Computed values

Ge1 N5 Sc7 (001) in P4mm by DFT-r2SCAN => surface energy 0.54 J/m2
C1 In1 Nb1 Ta1 (0001) in P6₃/mmc, slab: large by RPBE => CO adsorption energy (RPBE) -0.01 eV